Q: What does LDA give for Zr3Te3SSe2 (Cm)?
A: The atomic volume is 26 A^3/atom.

Task: estimate the MN12-L result for Mg3Cd3Se2Te4 (P3m1).
Answer: theoretical band-gap energy 1.1 eV

Q: What does optB88-vdW give for Ru3LiSi2 (P4/mmm)?
A: The near-Fermi-level density of states (DOS, window half-width ≈ 0.2 eV) is 0.716 states/eV per atom.

Q: What does r2SCAN give for CuIn2 (Fm-3m)?
A: The lattice constant a is 6.297 Å, the crystal density is 7.798 g cm⁻³ and the average distance from each atom to its closest neighbor is 2.727 Å.

Q: What does PBEsol give for GaIn4As3Bi2 (R3m)?
A: The bulk elastic modulus is 47 GPa.

Task: estimate the PBEsol result for AuCrO2 (Cmcm).
Answer: bulk elastic modulus 180 GPa

Task: estimate the SevenNet-l3i5 (machine-learned potential) result for LuCuO2 (P6_3/mmc).
Answer: polycrystalline shear modulus in the Voigt-Reuss-Hill approximation 32.93 GPa, E_VRH 90.27 GPa, C11 163.9 GPa, C12 60.62 GPa, C13 86.01 GPa and C33 315.8 GPa

Q: What does PET-OMat-S (machine-learned potential) give for Fe2GeS4 (I-42m)?
A: The atomic volume is 21 A^3/atom.

Q: What does HISS give for Ga7PBi6 (I-4m2)?
A: The theoretical band-gap energy is 0.0 eV.

Task: estimate the BEEF-vdW result for V2Pd3 (I4/mmm).
Answer: C33 255.0 GPa, C44 96.11 GPa, ν (Hill average) 0.309, longitudinal sound speed in the polycrystalline material 5.325 km/s, isotropic aggregate VS 2.799 km/s and Debye temperature ΘD from the average sound velocity 380.9 K

Task: estimate the r2SCAN result for BaAlNiGe2 (F222) (remark: doubtful: it relaxed to a cell whose proportions differ from the given one's by over 8%).
Answer: atomic volume 21 A^3/atom

Task: estimate the MACE-MPA-0 (machine-learned potential) result for HfZr2N (C2) (-1% strain applied along the [100] axis).
Answer: atomic volume 18 A^3/atom

Q: What does SevenNet-l3i5 (machine-learned potential) give for ordered Sc0.5In0.25Ga0.25N (Pm)?
A: The atomic volume is 14 A^3/atom.

Q: What does RPA@PBEsol give for TiZrCrRu (P4mm) (remark: doubtful: it includes the strain energy of another functional's geometry)?
A: The E_f is -0.3 eV per atom.

Q: What does HSE06 give for ordered Al0.4In0.2Ga0.4As (Cm)?
A: The E_f is -0.5 eV per atom.

Task: estimate the r2SCAN result for CaZn5Te6 (P-31m) (remark: doubtful: the cell and its end members may not have kept one structure).
Answer: mixing energy relative to CaTe and ZnTe in the P63/mmc structure 43.42 meV atom⁻¹